First-principles data

[rev-vdW-DF2] hexagonal boron nitride (BN) in P-6m2: electron effective mass = 0.85 m_e
[PBE] Al6As2PSb3 in P31m (remark: doubtful: the gap is so narrow that the bands may be inverted): electron effective mass = 0.11 m_e
[LDA] monoclinic BiSb5Te9 in Cm, 2D form, N = 2 layers: electron effective mass = 0.08 m_e
[LDA] Al2PAs in R3m: electron effective mass = 0.32 m_e
[PBE] Bi4Te3S3, sheet: electron effective mass = 0.13 m_e
[LDA] Ga4TeSeS2 in Pm (remark: doubtful: it relaxed to a cell whose proportions differ from the given one's by over 8%): electron effective mass = 0.30 m_e
[r2SCAN+rVV10] rhombohedral MoO11TaVW in R3m: electron effective mass = 0.87 m_e
[AM05] triclinic HfO8Zr3 in P1: electron effective mass = 1.81 m_e
[PBEsol] monoclinic Al2GaInO8Zn2 in C2/m: electron effective mass = 0.27 m_e
[PBE+D3(BJ)] monoclinic BiSbSe2Te in C2/m, 2D form, N = 2 layers: electron effective mass = 0.10 m_e
[LDA] orthorhombic C5Si4Sn in Imm2: electron effective mass = 0.30 m_e
[PBEsol] rhombohedral Cd2GeO12Sn3Zn2 in R3: electron effective mass = 0.18 m_e
[MS2] rhombohedral BiSSbTe2 in R3m: electron effective mass = 0.17 m_e
[GLLB-SC] rhombohedral SbI3 in R-3: electron effective mass = 0.54 m_e
[PBE] monoclinic Ge2HfO8Si in Pm: electron effective mass = 0.31 m_e
[rev-vdW-DF2] WMoSeTe3 in P21/m, sheet, 1 layer (remark: doubtful): electron effective mass = 0.49 m_e
[LDA] 3R-MoS2 in R3m: electron effective mass = 0.60 m_e [experiment: MoS2 (P63/mmc): electron mass = 0.85 m_e (approximate, electron-doped surface layer, density of order 1e13 cm-2, ARPES)]
[PBE] orthorhombic In2N5Sc2Y in Imm2 (remark: doubtful): electron effective mass = 0.89 m_e
[PBEsol] trigonal MoSeTe in P-3m1, 2D form, 1L: electron effective mass = 0.58 m_e
[mBJ] triclinic Ge2N4O2PbSi in P1: electron effective mass = 0.65 m_e
[PBEsol] alpha-platinic oxide in P-3m1, 2D form, N = 2 layers: electron effective mass = 1.08 m_e
[r2SCAN+rVV10] monoclinic GaIn5Se4Te2 in Cm, 2D form, N = 2 layers: electron effective mass = 0.16 m_e
[PBE] monoclinic Al2GaInO6 in Cm: electron effective mass = 0.28 m_e
[PBEsol] monoclinic S3SiZn in Cc (remark: doubtful): electron effective mass = 0.49 m_e